WC predicts that trigonal Ru4Rh(10-10) surface [#164] (thickness t = 9.3 Å) has a work function φ of 4.92 eV.
GGA-PBEsol gives tetragonal ZrMoN(100) surface [#129] (thickness t = 11.2 Å) a work function φ of 3.38 eV.
r2SCAN meta-GGA predicts that tetragonal MgZrSb(100) surface [#129] (thickness t = 10.8 Å) has a work function φ of 3.95 eV.
HSE06 hybrid DFT gives a thin (110)-oriented layer of Ca3Ga4Si2 (film thickness ~8 Å, plane indexed on the ordered lattice, Sr replacing the outermost Ca atoms) (remark: doubtful: this k-mesh is coarse for a metal) a work function φ of 3.65 eV.
GGA-PBEsol gives a thin (110)-oriented layer of MgAg2Cu (around 11 Å in thickness) a work function φ of 4.33 eV.
rVV10 gives the (0001) surface of NiSn3 [P63/m] (7.9 Å film) a work function φ of 4.23 eV.
BEEF-vdW predicts that tetragonal WCoPt2(100) surface [#139] (thickness t = 7.5 Å) has a work function φ of 5.31 eV.
optB88-vdW gives tetragonal YScRuAg(110) surface [#99] (thickness t = 9.3 Å) a work function φ of 3.23 eV.
r2SCAN meta-GGA gives hexagonal YNiSn(10-10) surface [#189] (thickness t = 18.7 Å) a work function φ of 3.26 eV.
HSE12s gives a thin (110)-oriented layer of Ru4CuAl5 (t_film ≈ 9 Å, surface ∥ parent {310}_cubic, outermost Ru → Pt) a work function φ of 4.38 eV.
vdW-DF-C09 predicts that rhombohedral FeRh4Si2(10-11) surface [#166] (thickness t = 6.9 Å) has a work function φ of 4.41 eV.
optB88-vdW gives tetragonal Y3Pd2(100) surface [#127] (thickness t = 7.7 Å) a work function φ of 3.43 eV.
r2SCAN meta-GGA gives tetragonal Hf2CoN2(001) surface [#139] (thickness t = 17.4 Å) (remark: doubtful: the cells may be in different spin or electronic states, so their differences needn't come from the stated change) a work function φ of 2.67 eV.
GGA-PBEsol gives the (11-20) surface of ZrNb3N4 [P-6m2] (6.0 Å film) a work function φ of 3.84 eV.
SG4 predicts that rhombohedral Ni2AuSn2Sb2(10-11) surface [#166] (thickness t = 11.0 Å) has a work function φ of 4.19 eV.
r2SCAN meta-GGA predicts that the (11-20) surface of HfV3In2C2 [P3m1] (7.6 Å film) has a work function φ of 3.66 eV.
r2SCAN+SOC gives orthorhombic LaIrGe2(001) surface [#63] (thickness t = 8.7 Å) a work function φ of 3.99 eV.
HSE06 hybrid DFT gives the (001) surface of Mg2YGa4 [C2/c] (11.5 Å film) a work function φ of 3.99 eV.
GGA-PBEsol predicts that monoclinic PdGeBi(100) surface [#12] (thickness t = 13.1 Å) has a work function φ of 4.22 eV.
GGA-PBEsol predicts that tetragonal Nb5Mo3(110) surface [#123] (thickness t = 11.3 Å) has a work function φ of 4.55 eV.
GGA-PBEsol predicts that I substituting for Se (site 3 of 3) in a sheet of VPtSe3Te (5.56% I) (remark: doubtful) has a work function φ of 4.70 eV.
HSE06 hybrid DFT predicts that orthorhombic LaCo2AsN(100) surface [#63] (thickness t = 3.7 Å) (remark: doubtful) has a work function φ of 3.34 eV.
HSE06 hybrid DFT gives hexagonal ScMnGe(10-10) surface [#189] (thickness t = 11.3 Å) (remark: doubtful) a work function φ of 3.28 eV.
HISS gives monoclinic La8AgCu2(010) surface [#12] (thickness t = 7.7 Å) a work function φ of 2.94 eV.
HSE06 hybrid DFT predicts that monoclinic Ru2Co3(100) surface [#12] (thickness t = 10.9 Å) has a work function φ of 4.44 eV.
r2SCAN meta-GGA gives monoclinic SrSb2(010) surface [#11] (thickness t = 10.8 Å) a work function φ of 3.94 eV.
HSE12s+SOC predicts that the (111) surface of cubic tellurium (Te) [#221] (thickness t = 10.9 Å) has a work function φ of 5.58 eV. Experimentally, Te (hexagonal, P3121) has a work function of 4.95 eV.
GGA-PBEsol predicts that a thin (001)-oriented layer of La3RhSe2 (film thickness ~9 Å, plane indexed on the ordered lattice, S replacing the outermost Se atoms) has a work function φ of 2.53 eV.
r2SCAN+SOC gives orthorhombic Mg8PdAu2(001) surface [#71] (thickness t = 6.2 Å) a work function φ of 3.86 eV.
mBEEF gives the I(Se) defect in a sheet of SbSeCl (substituted fraction x = 1/10) a work function φ of 4.86 eV.
SOGGA predicts that monoclinic Sr2Pt2Al3(100) surface [#12] (thickness t = 9.7 Å) has a work function φ of 3.00 eV.
HISS gives orthorhombic Ti5Si(100) surface [#65] (thickness t = 7.8 Å) a work function φ of 3.77 eV.